First-principles data

Sr3Co3O8 [Cm] by r2SCAN+U => formation energy -2.00 eV/atom